DFT results

We ran r²SCAN+rVV10 on a surface Ge atom (bonded to 3 Ge, and to C of the adsorbate; 0.7 Å below the adsorbate-free surface's top heavy atom) beside reacted W(CO)6 (split into C5O5W (on Ge) and CO (on Ge)) on bare Ge(100), with buckled dimers (p(2×2)) (coverage 0.78 per nm²) (remark: other products may be lower) and found that its Ge-Ge bond length (min) is 2.50 Å, its longest Ge–Ge bond length is 2.58 Å and its r(Ge_surf–C_ads) is 1.97 Å.